Computed values

Within rev-vdW-DF2, the (0001) surface of Ir2ZnSi2 (P-3m1) (5.5 Å film) (remark: doubtful: it includes the strain energy of another functional's geometry) is found to have a surface energy of 1.4 J/m².
the hexagonal Pt2Sn3(0001) surface (P6_3/mmc) (6.5 Å thin film) was studied in PET-OMAD-S (machine-learned potential), where its surface energy equals 0.8 J/m².
the hexagonal AgIn(11-20) surface (P-6m2) (9.5 Å thin film) was studied in PET-MAD-S 1.6 (machine-learned potential), where its surface energy equals 0.5 J/m².
Within SevenNet-l3i5+D3(BJ) (machine-learned potential), the zinc-blende GaAs(110) surface (6.0 Å thin film) is found to have a surface energy of 0.8 J/m². When it is measured, the surface energy is 0.76 J/m² (single crystal, (110) face, double cantilever beam).
the orthorhombic Ge2N2O(110) surface (Imm2) (5.9 Å thin film) was studied in PBEsol+D3, where its surface energy equals 1.9 J/m².
the fcc Ru(110) surface (5.3 Å thin film) was studied in PBEsol, where its surface energy equals 3.3 J/m².
The (100) surface of LaCu2Si2 (I4/mmm) (8.2 Å film) was studied in r²SCAN+rVV10 (remark: doubtful: it includes the strain energy of another functional's geometry), where its surface energy equals 1.7 J/m².
Within r2SCAN, the rhombohedral RhCo(10-10) surface (R-3m) (5.3 Å thin film) (remark: doubtful: it includes the strain energy of another functional's geometry) is found to have a surface energy of 2.3 J/m².
the orthorhombic CuSn4(110) surface (Ccce) (5.6 Å thin film) was studied in r²SCAN+SOC (remark: doubtful: it includes the strain energy of another functional's geometry), where its surface energy equals 0.3 J/m².
The (001) surface of Co2NiCu2 (Immm) (6.2 Å film) was studied in MACE-MPA-0 (machine-learned potential), where its surface energy equals 2.8 J/m².
Within PET-OMat-S (machine-learned potential), the wurtzite BeO(10-10) surface (P6_3mc) (4.7 Å thin film) is found to have a surface energy of 0.8 J/m².
The (001) surface of PtSn4 (Ccce) (6.4 Å film) was studied in SevenNet-0 (machine-learned potential), where its surface energy equals 0.4 J/m².
the rhombohedral MgSnN2(11-20) surface (R3m) (5.1 Å thin film) was studied in PBEsol, where its surface energy equals 1.5 J/m².
The (001) surface of beta-SnF2 (P212121) (16.5 Å film) was studied in PET-OMat-S (machine-learned potential), where its surface energy equals 0.1 J/m².
Within PW91, the tetragonal KCoMnAs2(100) surface (I-4m2) (5.7 Å thin film) (remark: doubtful: it includes the strain energy of another functional's geometry) is found to have a surface energy of 1.0 J/m².
Within PBEsol, the orthorhombic Ta4WC5(010) surface (Immm) (8.8 Å thin film) is found to have a surface energy of 1.8 J/m².
Within PBE+D4, the α-CsCl(110) surface (11.2 Å thin film) (remark: doubtful: it includes the strain energy of another functional's geometry) is found to have a surface energy of 0.2 J/m².
the wurtzite-derived ZnSiN2(100) surface (7.9 Å thin film) was studied in r2SCAN, where its surface energy equals 2.1 J/m².
The (10-10) surface of Cd3Se2Te (P63mc) (3.8 Å film) was studied in r2SCAN, where its surface energy equals 0.3 J/m².
Within r2SCAN, the trigonal CaZn2P2(11-20) surface (P-3m1) (8.0 Å thin film) is found to have a surface energy of 0.9 J/m².
Within PET-MAD-S 1.6+D3(BJ) (machine-learned potential), the B1 NaBr(001) surface (14.8 Å thin film) is found to have a surface energy of 0.3 J/m². As measured, it has a surface energy of 0.178 J/m² ((001) face, extrapolated to 0 K, cleavage or contact angle).
Within LDA, the hexagonal CuSe(10-10) surface (P6_3/mmc) (10.1 Å thin film) (remark: doubtful: it includes the strain energy of another functional's geometry) is found to have a surface energy of 0.8 J/m².
the tetragonal WMoGeSi3(110) surface (P4mm) (9.1 Å thin film) was studied in PW91 (remark: doubtful: it includes the strain energy of another functional's geometry), where its surface energy equals 2.0 J/m².
the orthorhombic Mo2Re(100) surface (Fmmm) (4.7 Å thin film) was studied in vdW-DF-cx, where its surface energy equals 4.0 J/m².